compound  case  functional  defect formation enthalpy ΔH_f [eV]
monoclinic potassium lutetium tungstate  neutral K self-interstitial, 24-atom supercell, referenced to the pure elements  PBEsol  2.07